At the HSE06 on r2SCAN geometries level, an O atom (bonded to 2 In and 1 Ga; 2.75 Å from the defect) at interstitial H (charge -1; as H on metal; nearest metals Ga at 1.7 Å, Zn at 1.7 Å, Zn at 3.4 Å, In at 3.6 Å and Zn at 3.6 Å) in low-density a-InGaZnO4 (ρ = 4.75 g/cm³) (remark: such values missed their lab check; a learned potential made the glass; usually not the lowest form at this charge) shows a ¹⁷O NMR quadrupolar coupling parameter C_Q of 4.13 MHz.